Simulation summary

Crystal, Symmetry, System, Theory, Remark, Result
CoAgAl2, Fm-3m, at 7.5 GPa, PBEsol, -, atomic volume 12.9 A^3/atom
tetragonal AuAlO₂, I4̄2d, -, rev-vdW-DF2, -, atomic volume 13.0 A^3/atom
hexagonal GeTe₂ (germanium ditelluride), P6₃mc, -, LDA, doubtful: it includes the strain energy of another functional's geometry, formation energy per atom 0.03 eV/atom
trigonal Fe₂Co₃, P3m1, -, r2SCAN, -, atomic volume 11.3 A^3/atom
YScAl4, Pmma, -, r2SCAN, -, density 3.505 g/cm3; mean distance to the closest neighbouring atom 2.852 angstrom; a-axis lattice constant 5.454 angstrom; length of lattice vector b 5.448 angstrom; unit-cell parameter c 7.710 angstrom; avg. NN distance at the Y site (16 neighbors) 3.246 angstrom
1T-niobium diselenide, P3̄m1, -, r²SCAN-L, doubtful: it includes the strain energy of another functional's geometry, formation energy per atom -0.91 eV/atom
Ir4AgCu, Amm2, -, PBEsol, -, average DOS within approximately ±0.2 eV of the Fermi level 1.265 states/eV per atom
rhombohedral Ba₄O₃, R3̄m, -, r2SCAN, -, average DOS within approximately ±0.2 eV of the Fermi level 0.363 states/eV per atom
Ni3P, I-4, "+2.4% uniaxial strain along [001], other dimensions held", LDA, -, average DOS within approximately ±0.4 eV of the Fermi level 0.675 states/eV per atom
SnGe12Si, R3m, -, r2SCAN, -, atomic volume 23.5 A^3/atom
tetragonal Y₂InGa₂As₅, I4mm, -, HSE06, -, computed band-gap energy 0.00 eV
orthorhombic Nb₁₁W, Cmmm, -, HSE12s, -, computed band-gap energy 0.00 eV